First-principles data

amorphous InGaZnO_x (In/Ga/Zn molar ratio 3/1/2), O atom (neighbours In at 2.05 Å (which has 5 O), In at 2.08 Å (5 O), In at 2.20 Å (6 O); 2.98 Å from the defect) at an O vacancy (charge +2; the missing O was bonded to 1 In, 1 Ga and 2 Zn; nearest metals Zn at 2.0 Å, Zn at 2.3 Å, In at 2.6 Å, Ga at 2.6 Å and In at 3.3 Å), 1 eV smearing, energy calibration from the experimental ZnO peak position
functional: r²SCAN with half a core hole
remark: such values missed their lab check; a learned potential made the glass
position of the 5th of 5 absorption peaks at the O K edge: 543.8 eV

tetragonal (P42/nmc) phase of HfO₂ doped with Mg on 3.12% of cation sites, with 1.56% of the O sites vacant for charge compensation, on a (111) polar-phase template at +1% epitaxial strain, in its own energetically favored orientation, one Hf₃₁MgO₆₃ quasirandom configuration
functional: r²SCAN+rVV10
remark: this method missed its lab check; the tetragonal cell is distorted, and is tetragonal only on average
energy referenced to the polar Pca21 film: 48.6 meV per formula unit